Crystal; Space group; Case; Functional; Remark; Result
L12 TiAl3; Pm-3m, #221; Sn at the Ti position, 1 in every 8 substituted; DFT (LDA); doubtful: it includes the strain energy of another functional's geometry; substitution energy 3.35 eV
BaPtIn3; P4/nmm; (100) surface, 4.8 Å film; r2SCAN+SOC; doubtful; density of states within about 0.2 eV of the Fermi level 0.532 states/eV per atom
ScI3; R-3, #148; two-dimensional (2D) nanosheet, 4-layer-thick film; DFT (LDA); -; theoretical smallest direct gap 2.202 eV
ordered In2S1.5Se1.5; Pm, #6; two-dimensional (2D) nanosheet, 2-layer-thick film; rVV10; -; theoretical band gap 0.00 eV
In2Al3P2As3; Imm2, #44; -; DFT-HSE06; -; theoretical band gap 1.82 eV
Ag4Zn5Al (101); P4/mmm, #123; 11.0 Å thick film; BEEF-vdW; -; work function 4.38 eV
Nb2Cr3Si; P6_3/mmc, #194; -; HSEsol; -; density of states within about 0.4 eV of the Fermi level 0.319 states/eV per atom
Sc2InAlN4; Cmmm, #65; Hf at the Sc position, 1 in every 8 substituted; DFT-PBEsol; -; substitution energy 0.42 eV
ScZrSi; P-62m, #189; neutral Zr-on-Si antisite (next to 6 Sc and 3 Zr), simulation box of 27 atoms; DFT-r2SCAN; -; "mean outward shift of the defect site's first shell of neighbours 0.068 Å; largest shift of a host atom 0.139 Å"
CaAg2In; -; thin (10-10)-oriented layer, ≈8-Å-thick layer, indices in the ordered crystal's lattice basis; HISS; -; work function 3.37 eV
Sc3Zn2Ga (110); P4/mmm, #123; 4.7 Å thick film; vdW-DF3-opt1; doubtful: it includes the strain energy of another functional's geometry; surface energy 1.50 J/m2
YAgAl (11-20); P-6m2, #187; 9.1 Å thick film; DFT-HSE06; doubtful: the cells may differ in a second way, such as a distortion that only some of them made, so their differences needn't come from the stated change; density of states within about 0.2 eV of the Fermi level 0.603 states/eV per atom
FrAgF5; C2/m, #12; neutral Cu in an interstitial position, simulation box of 28 atoms; DFT-r2SCAN; -; largest shift of a host atom 0.773 Å
Ag3AsS4; Pmn2_1, #31; Se at the Ag position (site 2 of 2), 1 in every 12 substituted; RS-DDH; -; "theoretical widest gap near the Fermi level 1.139 eV; theoretical gap between filled and empty levels 1.139 eV; net spin moment of the cell 1 μB; largest spin moment on one atom 0.294 μB"
CsMnCrF6; P312; neutral Mn interstitial, 27-atom cell, from the pure elements; vdW-DF-C09; doubtful: it includes the strain energy of another functional's geometry; formation energy 2.79 eV
W2Mo3S2Se8; -; two-dimensional (2D) nanosheet; WC; -; ionization energy 5.41 eV
MgTaRuIr; F-43m, #216; Al at the Mg position, 1 in every 8 substituted; MS-B86bl; doubtful; substitution energy -0.90 eV
MgCd5Se2Te4; P3m1; Sb substituting for Te (site 3 of 4), 1 in 12; DFT-r2SCAN; -; substitution energy 2.35 eV
rock-salt RuH; -; -; OFR2; doubtful: it includes the strain energy of another functional's geometry; formation energy 0.13 eV/atom
Mg2La3In (110); P4/mmm, #123; 5.5 Å thick film; DFT-HSE06; -; theoretical band gap 0.00 eV
Pt2Au2Cu3; P-1; neutral Pt-on-Cu antisite (next to 4 Au, 6 Cu and 2 Pt), 28-atom cell, from the pure elements; DFT-HSE06; doubtful: it includes the strain energy of another functional's geometry; formation energy 0.20 eV
SrTiF6 (11-20); R-3m, #166; 14.3 Å thick film; HISS; -; theoretical smallest direct gap 7.825 eV
WMo2VSe8; P3m1, #156; Bi at the Mo position (site 2 of 2), 1 in every 6 substituted; DFT-HSE06; -; "net spin moment of the cell 3.394 μB; largest spin moment on one atom 1.300 μB"
Ba2TiMoO6; Fm-3m, #225; neutral Mo vacancy, 40-atom host supercell, chemical potentials taken from the elemental phases; PET-MAD-S 1.6 (machine-learned potential); -; formation energy 2.98 eV